r2SCAN+rVV10 predicts that the 237Np Mössbauer spectrum of K3Sc2NpSe6 (C2/m) has a Np Mössbauer shift δ (w.r.t. NpAl2) of 22 mm/s.